When the aqueous species Al(C2HO4)(H2O)4²⁺ (octahedral, singlet, ligand bound by 2 carboxyl O, protonated at carboxyl O; ligand, in any protonation state: oxalate) is calculated with B3LYP-D4/C-PCM with no outer waters, the distance from the most positive H to its bonded O atom is 0.973 Å, the ZPVE is 370.8 kJ mol⁻¹ and the coordination number of the Al center is 6.
When the aqueous species Ce(H2PO4)(H2O)7²⁺ (square antiprismatic, doublet, ligand bound by 1 phosphoryl O, protonated at phosphoryl O ×2; ligand, in any protonation state: phosphate) is calculated with B3LYP-D4/C-PCM with no outer waters, the distance from the most positive H to its bonded O atom is 0.972 Å, the ZPVE is 539.9 kJ mol⁻¹ and the coordination number of the Ce center is 8.
When the neutral complex [Ba(C4H4O6)(H2O)7] in water (distorted bicapped square antiprismatic, singlet, ligand bound by 2 alcohol OH and 1 carboxyl O, protonated at coordinated alcohol O ×2; ligand, in any protonation state: L-tartrate) is calculated with B3LYP-D4/C-PCM with no outer waters, the distance from the most positive H to its bonded O atom is 0.970 Å, the ZPVE is 672.4 kJ mol⁻¹ and the coordination number of the Ba center is 10.0.
We ran B3LYP-D4/C-PCM with no outer waters on the aqueous species Ni(C3H10N2)(H2O)4²⁺ (octahedral, triplet, ligand bound by 2 amine N; ligand, in any protonation state: 1,3-diaminopropane) and found that its distance from the most positive H to its bonded O atom is 0.971 Å, its ZPVE is 639.4 kJ mol⁻¹ and its coordination number of the Ni center is 6.
We ran B3LYP-D4/C-PCM with no outer waters on the neutral complex [Cu(C5H7O2)(H2O)] in water (distorted T-shaped, singlet, ligand bound by 2 carbonyl O; ligand, in any protonation state: acetylacetonate) and found that its distance from the most positive H to its bonded O atom is 0.971 Å, its ZPVE is 354.1 kJ mol⁻¹ and its coordination number of the Cu center is 3.
We ran B3LYP-D4/C-PCM with no outer waters on aqueous-phase [In(C2H6O7P2)(H2O)4]+ (octahedral, singlet, ligand bound by 2 phosphoryl O, protonated at alcohol O and phosphoryl O ×2; ligand, in any protonation state: 1-hydroxyethane-1,1-diphosphonate) and found that its distance from the most positive H to its bonded O atom is 0.974 Å, its ZPVE is 545.2 kJ mol⁻¹ and its coordination number of the In center is 6.
We ran B3LYP-D4/C-PCM with no outer waters on [MoO2(C4H3O6)(OH)(H2O)]²⁻ in aqueous solution (distorted octahedral, singlet, ligand bound by 1 alcohol O and 1 carboxyl O, protonated at alcohol O; ligand, in any protonation state: L-tartrate) and found that its distance from the most positive H to its bonded O atom is 0.969 Å, its ZPVE is 326.9 kJ mol⁻¹ and its coordination number of the Mo center is 6.
When the neutral complex [BaCl(OH)(H2O)7] in water (distorted tricapped trigonal prismatic, singlet) is calculated with B3LYP-D4/C-PCM with no outer waters, the distance from the most positive H to its bonded O atom is 0.970 Å, the ZPVE is 470.3 kJ mol⁻¹ and the coordination number of the Ba center is 9.
When the aqueous species Bi(H2PO4)(H2O)7²⁺ (square antiprismatic, singlet, ligand bound by 1 phosphoryl O, protonated at phosphoryl O ×2; ligand, in any protonation state: phosphate) is calculated with B3LYP-D4/C-PCM with no outer waters, the distance from the most positive H to its bonded O atom is 0.973 Å, the ZPVE is 549.5 kJ mol⁻¹ and the coordination number of the Bi center is 8.
When the aqueous species Zr(O2)(H2O)6²⁺ (distorted dodecahedral, singlet, ligand bound by 2 O; ligand, in any protonation state: peroxide) is calculated with B3LYP-D4/C-PCM with no outer waters, the distance from the most positive H to its bonded O atom is 0.971 Å, the ZPVE is 399.2 kJ mol⁻¹ and the coordination number of the Zr center is 8.
When aqueous-phase [Bi(C4H4O6)(H2O)5]+ (distorted pentagonal bipyramidal, singlet, ligand bound by 1 alcohol O and 1 carboxyl O, protonated at alcohol O and carboxyl O; ligand, in any protonation state: L-tartrate) is calculated with B3LYP-D4/C-PCM with no outer waters, the distance from the most positive H to its bonded O atom is 0.977 Å, the ZPVE is 557.1 kJ mol⁻¹ and the coordination number of the Bi center is 7.
When the neutral complex [Ge(C2H3O2)(OH)3(H2O)] in water (trigonal bipyramidal, singlet, ligand bound by 1 carboxyl O; ligand, in any protonation state: acetate) is calculated with B3LYP-D4/C-PCM with no outer waters, the distance from the most positive H to its bonded O atom is 0.973 Å, the ZPVE is 310.0 kJ mol⁻¹ and the coordination number of the Ge center is 5.
When the aqueous species Ru(C2H3N3)(H2O)5²⁺ (octahedral, singlet, ligand bound by 1 ring N, protonated at ring N; ligand, in any protonation state: 1,2,4-triazole) is calculated with B3LYP-D4/C-PCM with no outer waters, the distance from the most positive H to its bonded O atom is 0.972 Å, the ZPVE is 496.1 kJ mol⁻¹ and the coordination number of the Ru center is 6.
We ran B3LYP-D4/C-PCM with no outer waters on aqueous [Fe(C6H5O)(H2O)5]²⁺ (octahedral, sextet, ligand bound by 1 phenolic O; ligand, in any protonation state: phenolate) (remark: a ligand is largely a radical, so the oxidation state is only formal) and found that its distance from the most positive H to its bonded O atom is 0.972 Å, its ZPVE is 567.2 kJ mol⁻¹ and its coordination number of the Fe center is 6.
We ran B3LYP-D4/C-PCM with no outer waters on the neutral complex [Cu(C2H4NO2)(OH)(H2O)2] in water (square pyramidal, doublet, ligand bound by 1 amine N and 1 carboxyl O; ligand, in any protonation state: glycinate) and found that its distance from the most positive H to its bonded O atom is 0.972 Å, its ZPVE is 342.6 kJ mol⁻¹ and its coordination number of the Cu center is 5.
We ran B3LYP-D4/C-PCM with no outer waters on the neutral complex [CrO2F(OH)] in water (T-4 geometry, singlet spin state) and found that its distance from the most positive H to its bonded O atom is 0.980 Å, its ZPVE is 59.3 kJ mol⁻¹ and its coordination number of the Cr center is 4.